DFT results

| formula | symmetry | system | method | density of states within about 0.4 eV of the Fermi energy [states/eV per atom] | spin polarisation of the electronic states near the Fermi level [%] | net spin magnetic moment per cell [Bohr magnetons] | maximum site-projected spin moment [Bohr magnetons] |
|---|---|---|---|---|---|---|---|
| Nb₂Cr₂C₃Si | P3m1, trigonal | Mn on the Cr site (site 2 of 4), 25% Mn doping | HSE06 hybrid DFT | 0.240 | 8.56 | 10.46 | 3.443 |